Calculated properties

* zincblende magnesium sulfide, neutral missing S atom (V_S), under sulfur-rich conditions: r2SCAN formation energy E_f 4.8 eV
* CuMg24Zn7Te32 [P-42m]: r²SCAN+rVV10 formation energy -0.9 eV per atom
* NbNiTe₅ [Cmcm]: r²SCAN+rVV10 net spin moment 0.0 μ_B/atom
* CaMn₃O₁₄P₄ [P2₁/c]: HSE06 theoretical minimum direct energy gap 5.39 eV
* aluminum monoselenide [R3m]: r²SCAN+rVV10 bulk modulus B 31 GPa
* ordered In₀.₅Ga₁.₅O₃ [P1̄], Cu interstitial (Cuᵢ): r²SCAN, against HSE06's band edges trap depth of the deepest defect level, relative to the nearest band edge 1.42 eV
* Cu₁₆RaSe₃₂Si₈Sr₇ (121) [I222]: r2SCAN E_surf 0.4 J/m^2
* ordered Cs₂Hg₀.₈₇₅Cd₀.₁₂₅IBr₃ [Cm]: HSEsol theoretical E_gap 3.6 eV